Calculations on tetragonal CaTiO$_3$ (#140) with WC (remark: doubtful: it includes the strain energy of another functional's geometry) yield a ΔE (vs. Cmcm phase) of 5.41 meV/atom.
With DFT (PBE), we obtain for B2 AgCl a ΔE (vs. Cmcm phase) of 105.9 meV/atom.
Calculations on the barium tungsten oxide BaWO$_4$ (#141) with DFT (PBE) (remark: doubtful: it includes the strain energy of another functional's geometry) yield a ΔE (vs. Cmcm phase) of -110.0 meV/atom.
With MACE-MPA-0+D3(BJ) (machine-learned potential), we obtain for the silver sulfide Ag$_2$S (#19) a ΔE (vs. Cmcm phase) of 4.69 meV/atom.
With rSCAN, we obtain for tetragonal perovskite SrRuO$_3$ (#140) (remark: doubtful: it includes the strain energy of another functional's geometry) a ΔE (vs. Cmcm phase) of -83.49 meV/atom.
Calculations on galena (PbS) (#225) with rev-vdW-DF2 yield a ΔE (vs. Cmcm phase) of -36.32 meV/atom.
With r2SCAN meta-GGA, we obtain for the gold oxide AuO$_2$ (#136) (remark: doubtful: it includes the strain energy of another functional's geometry) a ΔE (vs. Cmcm phase) of -142.0 meV/atom.
With rev-vdW-DF2, we obtain for the tin telluride SnTe (#194) a ΔE (vs. Cmcm phase) of 153.6 meV/atom.
With DFT (PBE), we obtain for lonsdaleite Ge (remark: doubtful: it includes the strain energy of another functional's geometry) a ΔE (vs. Cmcm phase) of -69.37 meV/atom.
Calculations on ZrSi2 (Fddd) with r2SCAN+rVV10 (remark: doubtful: it includes the strain energy of another functional's geometry) yield a ΔE (vs. Cmcm phase) of 129.1 meV/atom.
Calculations on the sodium niobium oxide NaNbO$_3$ (#161) with DFT-LDA (remark: doubtful: it includes the strain energy of another functional's geometry) yield a ΔE (vs. Cmcm phase) of -9.32 meV/atom.
With MACE-MPA-0 (machine-learned potential), we obtain for SiO2 (P6222) a ΔE (vs. Cmcm phase) of 2.20 meV/atom.